Calculated properties

compound; space group; method; remark; volume [Å³/atom]
La-Ag-Ni-Zn compound LaAgNiZn; R3m; HSE06; -; 20.6
Mg-Gd-Cu compound MgGdCu2; Fm-3m; HISS; -; 19.2
Na2HgSiTe4; I-42m; vdW-DF3-opt2; -; 35.6
hafnium zinc germanide (HfZn2Ge); P4/mmm; SCAN+rVV10; -; 15.6
V-Cu-Ga compound VCuGa2; P4/mmm; BLYP; -; 14.6
Co-W compound CoW; Pm-3m; EAM (force field); not the ground state; 13.8
Sc8SiC5; I-4; r2SCAN; -; 15.1
Rh-Pt compound RhPt5; C2/m; BLYP; -; 16.4